DFT results

Formula; System; Functional; Ground-state partial charge on Mo from Bader analysis [e]; QTAIM charge of Mo in the presence of the core hole, including the hole's charge [e]
clean Mo(110) surface; "surface Mo atom (bonded to 10 Mo, and to N of the adsorbate; 0.1 Å above the adsorbate-free surface's top heavy atom) beside intact adsorbed NMe3, adsorbed at an areal density of 0.89/nm²"; r2SCAN on r2SCAN+rVV10 geometries; 0.18; -0.26